{"compound": "CaNiPdAl5", "space_group": "Imm2", "method": "r2SCAN", "resistivity times mean free path along worst axis [×10⁻¹⁶ Ω m²]": 18.0}
{"compound": "Sc2RhPd", "space_group": "P4/mmm", "method": "r2SCAN", "resistivity times mean free path along worst axis [×10⁻¹⁶ Ω m²]": 13.0}